DFT results

Calculations on Ti-site Zn (Zn_Ti) in anatase (TiO₂) with DD-RSH-CAM (remark: this charge state isn't settled) yield a d_min(Zn–O), q = +4 of 1.87 Å, an off-centre displacement of the Zn atom at charge +4 of 0.40 Å, a d_min(Zn–O), q = +3 of 1.83 Å, an off-centre displacement of the Zn atom at charge +3 of 0.62 Å, a d_min(Zn–O), q = +1 of 1.87 Å and an off-centre displacement of the Zn atom at charge +1 of 0.57 Å.

Calculations on Zr-site Zn (Zn_Zr) in HfZrO₄ (Cmmm, no. 65) with HSE06 yield a d_min(Zn–O), q = +3 of 1.86 Å, an off-centre displacement of the Zn atom at charge +3 of 1.48 Å, a d_min(Zn–O), q = +2 of 1.88 Å, an off-centre displacement of the Zn atom at charge +2 of 1.20 Å, a d_min(Zn–O), q = -2 of 2.11 Å and an off-centre displacement of the Zn atom at charge -2 of 0.02 Å.